Computed values

formula & system & theory & remark & energy relative to bulk rutile (P42/mnm) [meV per cation] \\
\hline
unsupported 7-cation-layer slab model of the rutile (P42/mnm) TiO2 (101) surface & unpassivated & one-shot HSE06 on r2SCAN+rVV10 orbitals and geometries & not checked against measurements; these methods wrongly put other TiO2 phases below rutile & 252.5 \\